BaCaAu2Bi2 (P-3m1) by PET-MAD-S 1.6 (machine-learned potential) => shear modulus (VRH average) 23.28 GPa, E_VRH 59.90 GPa, elastic constant C11 104.2 GPa, elastic constant C12 49.95 GPa, elastic constant C13 24.92 GPa, elastic constant C33 51.59 GPa
Nb6CN5 (#164) by PET-OMat-S (machine-learned potential) => shear modulus (VRH average) 118.0 GPa, E_VRH 310.2 GPa, elastic constant C11 408.7 GPa, elastic constant C12 197.8 GPa, elastic constant C13 219.3 GPa, elastic constant C33 410.7 GPa
Na2RbH3 (#71) by PET-MAD-S 1.6 (machine-learned potential) => shear modulus (VRH average) 14.02 GPa, E_VRH 32.95 GPa, Poisson's ratio (Voigt–Reuss–Hill average) 0.175, vL (polycrystal) 4.141 km s⁻¹, polycrystalline transverse sound velocity 2.599 km s⁻¹, ΘD (elastic) 325.5 K
Mo7Al (Cmmm) by PET-OMat-S (machine-learned potential) => shear modulus (VRH average) 81.67 GPa, E_VRH 218.5 GPa, Poisson's ratio (Voigt–Reuss–Hill average) 0.338, vL (polycrystal) 5.989 km s⁻¹, polycrystalline transverse sound velocity 2.965 km s⁻¹, ΘD (elastic) 396.4 K
half-Heusler RhZrSb by r2SCAN => shear modulus (VRH average) 69.08 GPa, E_VRH 179.4 GPa, elastic constant C11 236.8 GPa, elastic constant C12 104.4 GPa, elastic constant C44 71.08 GPa
Ru2IrNb3 (#123) by PET-OMat-S (machine-learned potential) => shear modulus (VRH average) 62.07 GPa, E_VRH 170.7 GPa, elastic constant C11 320.5 GPa, elastic constant C12 156.2 GPa, elastic constant C13 188.1 GPa, elastic constant C33 351.0 GPa
alpha-calcium fluoride by PBEsol => shear modulus (VRH average) 42.23 GPa, E_VRH 109.0 GPa, elastic constant C11 166.9 GPa, elastic constant C12 47.08 GPa, elastic constant C44 33.32 GPa [lab value: shear modulus = 44.4 GPa (fluorite), Young's modulus = 109.6 GPa (polycrystal, 298 K, Hill average computed from single-crystal elastic constants), C11 = 164.2 GPa (single crystal, 298 K), C12 = 44.8 GPa (single crystal), C44 = 33.7 GPa (cubic, single crystal)]
half-Heusler IrHfAs (#216) by PBEsol => shear modulus (VRH average) 61.56 GPa, E_VRH 165.2 GPa, elastic constant C11 240.5 GPa, elastic constant C12 140.1 GPa, elastic constant C44 70.56 GPa, Poisson's ratio (Voigt–Reuss–Hill average) 0.341
AlIn2PSb2 (#119) by PET-OMAD-S (machine-learned potential) => shear modulus (VRH average) 24.65 GPa, E_VRH 63.62 GPa, elastic constant C11 89.53 GPa, elastic constant C12 22.70 GPa, elastic constant C13 39.57 GPa, elastic constant C33 72.28 GPa
ordered Ag2Te0.5Se0.5 (#99) by MACE-MPA-0 (machine-learned potential) => shear modulus (VRH average) 7.92 GPa, E_VRH 20.36 GPa, elastic constant C11 42.54 GPa, elastic constant C12 16.12 GPa, elastic constant C13 6.40 GPa, elastic constant C33 17.47 GPa
L12 titanium trialuminide (#221) by PET-OMAD-S (machine-learned potential) => shear modulus (VRH average) 58.82 GPa, E_VRH 147.0 GPa, energy per atom referenced to the I4/mmm structure 34.18 meV atom⁻¹, Poisson's ratio (Voigt–Reuss–Hill average) 0.249, vL (polycrystal) 7.122 km s⁻¹, polycrystalline transverse sound velocity 4.115 km s⁻¹ [lab value: TiAl3 (I4/mmm): Poisson's ratio = 0.18; TiAl3 (tI8, I4/mmm): shear modulus = 93 GPa (polycrystal, average of single-crystal constants); TiAl3 (I4/mmm): Young's modulus = 215 GPa]
RuCr3Ta4N4 (#107) by PBEsol => shear modulus (VRH average) 179.4 GPa, E_VRH 454.7 GPa, highest phonon frequency at q = 0 for the cell used in the calculation 626.1 cm^-1, ΔE_mix vs. P4/nmm TaCrN and P4/nmm TaRuN 5.439 meV atom⁻¹, Poisson's ratio (Voigt–Reuss–Hill average) 0.267, vL (polycrystal) 6.604 km s⁻¹
LAO (#11) by PBEsol => shear modulus (VRH average) 60.08 GPa, E_VRH 155.5 GPa, Poisson's ratio (Voigt–Reuss–Hill average) 0.294, vL (polycrystal) 6.340 km s⁻¹, polycrystalline transverse sound velocity 3.425 km s⁻¹
AgSrP (#187) by SevenNet-0 (machine-learned potential) => shear modulus (VRH average) 19.86 GPa, E_VRH 53.65 GPa, elastic constant C11 105.0 GPa, elastic constant C12 67.47 GPa, elastic constant C13 32.70 GPa, elastic constant C33 80.06 GPa
Hf2Ta2CN3 (P3m1) by SevenNet-l3i5 (machine-learned potential) => shear modulus (VRH average) 130.3 GPa, E_VRH 343.5 GPa, elastic constant C11 478.1 GPa, elastic constant C12 221.0 GPa, elastic constant C13 221.2 GPa, elastic constant C33 560.6 GPa
SrCsCO3F (#187) by SevenNet-0 (machine-learned potential) => shear modulus (VRH average) 19.77 GPa, E_VRH 51.27 GPa, elastic constant C11 71.56 GPa, elastic constant C12 27.94 GPa, elastic constant C13 25.07 GPa, elastic constant C33 78.25 GPa
LuSbO4 (#13) by PET-OMAD-S (machine-learned potential) => shear modulus (VRH average) 61.64 GPa, E_VRH 155.3 GPa, Poisson's ratio (Voigt–Reuss–Hill average) 0.260, vL (polycrystal) 4.911 km s⁻¹, polycrystalline transverse sound velocity 2.797 km s⁻¹, ΘD (elastic) 397.0 K
CoLi3O4 (#65) by PBEsol (remark: not the ground state) => shear modulus (VRH average) 67.71 GPa, E_VRH 168.2 GPa, maximum site-projected spin moment 1.127 μ_B, Poisson's ratio (Voigt–Reuss–Hill average) 0.242, vL (polycrystal) 7.269 km s⁻¹, polycrystalline transverse sound velocity 4.239 km s⁻¹
Sc2Y2CAs2 (#139) by PET-OMAD-S (machine-learned potential) => shear modulus (VRH average) 47.48 GPa, E_VRH 121.2 GPa, elastic constant C11 199.1 GPa, elastic constant C12 36.97 GPa, elastic constant C13 38.71 GPa, elastic constant C33 184.2 GPa
ordered Zr1.5Ti0.5NbN3 (#156) by MACE-MPA-0 (machine-learned potential) => shear modulus (VRH average) 162.9 GPa, E_VRH 409.6 GPa, elastic constant C11 511.7 GPa, elastic constant C12 145.7 GPa, elastic constant C13 170.4 GPa, elastic constant C33 533.6 GPa
CsSbTe2 (#160) by PBEsol => shear modulus (VRH average) 14.51 GPa, E_VRH 37.11 GPa, elastic constant C11 43.02 GPa, elastic constant C12 17.48 GPa, elastic constant C13 20.12 GPa
Sc2In2GaN5 (R3m) by PET-OMAD-S+D3(BJ) (machine-learned potential) => shear modulus (VRH average) 102.0 GPa, E_VRH 262.2 GPa, elastic constant C11 360.7 GPa, elastic constant C12 146.3 GPa, elastic constant C13 112.3 GPa, elastic constant C33 367.3 GPa
AlCuW (#151) by SevenNet-l3i5 (machine-learned potential) => shear modulus (VRH average) 32.66 GPa, E_VRH 92.72 GPa, elastic constant C11 238.1 GPa, elastic constant C12 156.0 GPa, elastic constant C13 156.3 GPa, elastic constant C33 335.7 GPa
ZnCa3N2O (#123) by PET-OMAD-S (machine-learned potential) => shear modulus (VRH average) 54.98 GPa, E_VRH 137.1 GPa, elastic constant C11 159.3 GPa, elastic constant C12 45.89 GPa, elastic constant C13 46.55 GPa, elastic constant C33 226.9 GPa